DFT results

Crystal; Space group; Method; Result
EuCdB5O10; #14; r2SCAN; "effective mass of electrons along the crystallographic b axis 16 mₑ; electron effective mass along a direction 3° from [001] 28 mₑ"
Ra3SrSe4; #65; r²SCAN+rVV10; "effective mass of electrons along the crystallographic b axis 0.40 mₑ; electron mass parallel to the a-axis 0.49 mₑ; me*[001] 0.49 mₑ"
CaSc2Se4; #10; r²SCAN+rVV10; "effective mass of electrons along the crystallographic b axis 0.33 mₑ; [101]-direction electron mass 0.40 mₑ; electron effective mass me* at 2° to [10−1] 4.0 mₑ"
NaCeTe2; R-3m; r²SCAN+rVV10; electron effective mass in the ab plane 12 mₑ
KV2O4(IO3)3; #46; r2SCAN; "electron mass parallel to the a-axis 2.1 mₑ; effective mass of electrons along the crystallographic b axis 5.3 mₑ; me*[001] 8.7 mₑ"
Tl2PbBeCl6; #146; r²SCAN+rVV10; "electron effective mass in the ab plane 2.2 mₑ; me*[001] 1.6 mₑ"
Ba2MnZrTe5; Cmc21; r²SCAN+rVV10; "electron mass parallel to the a-axis 0.21 mₑ; me*[001] 1.2 mₑ; effective mass of electrons along the crystallographic b axis 6.2 mₑ"
Y4N2SeS2; #12; r2SCAN; "effective mass of electrons along the crystallographic b axis 0.48 mₑ; effective mass mn* for electrons 19° away from the a axis 1.8 mₑ; electron effective mass me* at 19° from the (001) normal 4.8 mₑ"
K2ThW3O12; R-3m; r2SCAN; electron effective mass in the ab plane 1.0 mₑ
NaCa2ScTe4; #10; r²SCAN+rVV10; "effective mass of electrons along the crystallographic b axis 0.32 mₑ; [101]-direction electron mass 0.43 mₑ; [10−1]-direction electron mass 9.9 mₑ"
Tl2NbBr2Cl4; #12; r²SCAN+rVV10; "effective mass mn* for electrons 8° away from the a axis 1.8 mₑ; effective mass of electrons along the crystallographic b axis 2.3 mₑ; electron effective mass me* at 8° from the (001) normal 2.9 mₑ"
MgBe2H6; #72; r2SCAN; "effective mass of electrons along the crystallographic b axis 0.46 mₑ; me*[001] 0.69 mₑ; electron mass parallel to the a-axis 0.79 mₑ"
C14H20N2S2; P-1; r²SCAN+rVV10; "electron effective mass me* at 8° to [1−10] 2.5 mₑ; effective mass mn* for electrons 20° away from the a axis 3.8 mₑ; electron effective mass me* at 4° from the (001) normal 25 mₑ"
C14H10CuN6O4; #9; r²SCAN+rVV10; me*[001] 3.2 mₑ
Rb2Ce2VSe6; #12; r²SCAN+rVV10; effective mass of electrons along the crystallographic b axis 37 mₑ
inverse trirutile V2WO6; -; r²SCAN+U; "electron effective mass in the ab plane 1.9 mₑ; me*[001] 4.2 mₑ"
YPaSe4; C2/m; r²SCAN+rVV10; "effective mass of electrons along the crystallographic b axis 2.9 mₑ; electron effective mass along a direction 2° from [001] 7.9 mₑ"
magnesium metagermanate; #51; r2SCAN; "effective mass of electrons along the crystallographic b axis 0.31 mₑ; me*[001] 0.38 mₑ; electron mass parallel to the a-axis 0.41 mₑ"
V4O7F5; P1; r²SCAN+U; "[111]-direction electron mass 1.7 mₑ; effective mass of electrons (19° from the normal to the a–c plane) 7.8 mₑ; electron effective mass me* at 25° to [10−1] 16 mₑ"
Cs3Sr2USe6; #12; r²SCAN+rVV10; "effective mass of electrons along the crystallographic b axis 4.4 mₑ; electron mass parallel to the a-axis 10 mₑ; effective electron mass along c* 22 mₑ"
CeHTe; P63/mmc; r2SCAN; "electron effective mass in the ab plane 14 mₑ; me*[001] 2.9 mₑ"
CuPS4; #15; r²SCAN+rVV10; "electron mass parallel to the a-axis 0.85 mₑ; effective mass of electrons along the crystallographic b axis 1.7 mₑ; effective electron mass along c* 6.3 mₑ"
C12H16N6O2; #15; r²SCAN+rVV10; "electron effective mass along a direction 5° from [001] 2.5 mₑ; me* (5° from a*) 9.8 mₑ"
Nd(NO3)3·6H2O; #2; r²SCAN+rVV10; "effective mass mn* for electrons 8° away from the a axis 13 mₑ; effective mass of electrons (12° from the normal to the a–c plane) 34 mₑ; electron effective mass along a direction 10° from [001] 41 mₑ"
barium copper sulfide fluoride; #129; r2SCAN; "electron effective mass in the ab plane 0.37 mₑ; me*[001] 1.6 mₑ"
CsClF2; #58; r2SCAN; "electron mass parallel to the a-axis 3.5 mₑ; me*[001] 5.3 mₑ; effective mass of electrons along the crystallographic b axis 15 mₑ"
RbHoSeS; R3m; r²SCAN+rVV10; "electron effective mass in the ab plane 0.46 mₑ; me*[001] 0.67 mₑ"
C10H18CuN2O8; #14; r²SCAN+rVV10; effective mass of electrons along the crystallographic b axis 3.9 mₑ
CsCeSiSe4; #19; r²SCAN+rVV10; effective mass of electrons along the crystallographic b axis 24 mₑ
In3TeCl7; #8; r²SCAN+rVV10; "effective mass mn* for electrons 20° away from the a axis 0.34 mₑ; effective mass of electrons along the crystallographic b axis 0.50 mₑ; electron effective mass me* at 20° from the (001) normal 0.58 mₑ"
Na2Ni(AsO4)(CO3); P21/m; r²SCAN+U; "effective mass of electrons along the crystallographic b axis 2.5 mₑ; electron effective mass me* at 8° to [101] 9.8 mₑ; effective mass mn* for electrons 21° away from the a axis 13 mₑ"
RbLiCdS2; #12; r²SCAN+rVV10; "effective mass of electrons along the crystallographic b axis 0.23 mₑ; [101]-direction electron mass 0.34 mₑ; electron effective mass me* at 20° to [10−1] 0.39 mₑ"